Computed values

HSE gives the (010) surface plane of Mg2AgInSe4 in Cm (10.6 Å film) a theoretical lowest direct band-gap energy E_dir of 1.950 eV.
r²SCAN gives the (110) surface of VNiGe in Pnma (9.3 Å film) a vacuum work function of 4.3 eV.
PET-OMat-S (machine-learned potential) predicts that the (11-20) surface of La6RhCo2 in P-31m (3.5 Å film) has a specific surface energy of 0.9 J m-2.
HSE gives a neutral Zn vacancy (site 1 of 3) in Sr4Zn3Ge in Pmm2 (32-atom cell) a D(E) averaged from about 0.4 eV below to about 0.4 eV above E_F of 0.576 states/eV per atom.
r²SCAN+rVV10 gives Pt_Ni in NbIrNiZn in I-4m2 (1 in 8) (remark: doubtful: the average over energy may be far from the value at the Fermi level itself, and can even change the other way) a D(E) averaged from about 0.4 eV below to about 0.4 eV above E_F of 0.522 states/eV per atom.
MS-PBEl gives Al2PBi in I-42d an effective mass of electrons of 0.33 m_0.
GGA-PBEsol gives ordered Sc4Al0.5In0.5BiN2 in Imm2 a volume per atom of 17 Å³/atom.
r²SCAN gives Cd_Ga (next to 8 Ir and 4 V) in VIr4Ga3 in C2/m (1 in 12) an a of 5.717 Å, a lattice parameter b of 5.715 Å, a cell length c of 7.443 Å, an average bond length at the dopant site (12 nearest neighbors) of 2.759 Å and a lattice volume change on a per-atom basis of 1.042 %.
Experiment gives undoped Hf3N4 (cubic Th3P4 type, I-43d) a band gap of 1.8 eV (nearly direct; spectroscopy combined with theory, soft X-ray spectroscopy). GGA-PBEsol predicts that Na substituting for Hf in cubic Hf3N4 in I-43d (1 in 12) has a theoretical widest DOS gap near the Fermi level E_F of 1.300 eV and a theoretical E_LUMO − E_HOMO of 0.000 eV.
GGA-PBEsol predicts that Sb substituting for Nb in Zr5NbCN5 in P4/mmm (1 in 4) has a D(E) averaged from about 0.4 eV below to about 0.4 eV above E_F of 0.295 states/eV per atom.
GGA-PBEsol gives LaFe2PN in Cmcm a volume per atom of 13 Å³/atom.
Experiment gives SnTe (Fm-3m) a bulk modulus of 43.3 GPa (cubic, single crystal, 250 K, from single-crystal elastic constants). rVV10 predicts that rock-salt stannous telluride in Fm-3m has a compression modulus of 41 GPa.
DFT-LDA predicts that corundum-type Ti2O3 in R-3c has a D(E) averaged from about 0.4 eV below to about 0.4 eV above E_F of 0.563 states/eV per atom.
rVV10 gives a two-dimensional (2D) nanosheet of HfSeHBr in R3m (1 layer) (remark: doubtful) an effective mass of electrons of 0.41 m_0.
MS-B86bl predicts that the (010) surface plane of Cu7Zn2Ga2 in Imm2 (5.4 Å film) (remark: doubtful: it includes the strain energy of another functional's geometry) has a specific surface energy of 1.3 J m-2.
GGA-PBEsol gives the (10-10) surface plane of Sc2Zn3Al in P63/mmc (4.5 Å film) a vacuum work function of 3.7 eV.
optB88-vdW predicts that CaIrGa3 in I4mm (remark: doubtful: it includes the strain energy of another functional's geometry) has an E_form of -0.5 eV atom⁻¹.
SevenNet-l3i5 (machine-learned potential) gives Ru2CoAl3 in P4/mmm a volume per atom of 13 Å³/atom.
TASK predicts that Pd substituting for Si (site 1 of 4) in 8H-SiC in P63mc (3.12% Pd) (remark: doubtful: the moment doesn't fit the electron count, so bands are partly filled on this k-mesh) has a cell spin magnetic moment of 0.873 Bohr magnetons and a largest on-site spin moment of 0.272 Bohr magnetons.
r²SCAN gives Cd substituting for Pd in RhPdGa in I4mm (1 in 9) a D(E) averaged from about 0.4 eV below to about 0.4 eV above E_F of 0.562 states/eV per atom.
GGA-PBEsol gives the (11-20) surface plane of Cu2SnP2 in P-3m1 (7.6 Å film) a theoretical E_g of 0.0 eV.
GGA-PBEsol predicts that the (100) surface plane of Cs2PtH4 in P42/mnm (12.2 Å film) has an ionisation energy of 4.3 eV.
HSE predicts that ordered CdSe0.625Te0.375 in P3m1 has a theoretical widest DOS gap near the Fermi level E_F of 0.941 eV and a theoretical E_LUMO − E_HOMO of 0.941 eV.
r²SCAN gives N substituting for C (next to 4 Sn) in SnSi3C in Imm2 (1 in 10) a D(E) averaged from about 0.4 eV below to about 0.4 eV above E_F of 0.138 states/eV per atom.
r²SCAN predicts that SrRu2GeAs in I4mm has an a of 4.252 Å, a cell length c of 10.63 Å, a crystallographic density D_x of 7.556 g/cm^3, a mean nearest-neighbour (NN) spacing of 2.608 Å and a minimum nearest-neighbour distance of 2.419 Å.
GGA-PBEsol predicts that a (010) film of MoCr (about 11 Å thick ({110} on the underlying cubic axes), with Ti for the outermost Cr) has a mean nearest-neighbour (NN) spacing of 2.571 Å, a thickness between the outermost atoms of 8.610 Å and a distance from a substituted site to the nearest host atom in the film of 2.571 Å.
GGA-PBEsol gives S_O (site 3 of 7) in ordered Ge0.2Si0.8O2 in Cm (1 in 20) an energy of substitution of 3.4 eV.
r²SCAN+D3(BJ) predicts that La2Cu3PtGe4 in P-4m2 has a D(E) averaged from about 0.4 eV below to about 0.4 eV above E_F of 0.398 states/eV per atom.
r²SCAN predicts that Pd5AuAs in P4/mmm has a D(E) averaged from about 0.4 eV below to about 0.4 eV above E_F of 0.491 states/eV per atom.
HSE predicts that V_Cs⁰ (site 2 of 2) in Cs3As2Cl9 in P-3m1 (28-atom cell) has a theoretical widest DOS gap near the Fermi level E_F of 3.210 eV and a theoretical E_LUMO − E_HOMO of 0.000 eV.
PET-OMat-S (machine-learned potential) gives WNi2Si3 in Pmc21 a Debye temperature Θ_D from the average sound velocity of 470.2 K.
HSE12s gives the (010) surface plane of IrNi5Zn6 in Cmmm (12.2 Å film) (remark: doubtful: it includes the strain energy of another functional's geometry) a specific surface energy of 1.6 J m-2.